Calculated properties

GeSiN2O (No. 8), -1.5% biaxial strain in the (001) plane | PBE+D3(BJ) | E(ε) − E(0): 5.125 meV atom⁻¹ | average of the two in-plane principal stresses (tension taken as positive): -4.021 GPa
WMo3 (Cmmm) | DFT-PBEsol | volume per atom: 15.5 Å^3/atom